Calculated properties

Within PBEsol+D3(BJ), monoclinic InGaAl4N2P4 in #8 is found to have an electron effective mass of 0.18 m0.
HfSi3O8 in Immm was studied in DFT-PBEsol (remark: doubtful: the cell and its end members may not have kept one structure), where its excess enthalpy over a mechanical mixture of P42/mnm HfO2 and P42/mnm SiO2 equals 156.5 meV per atom.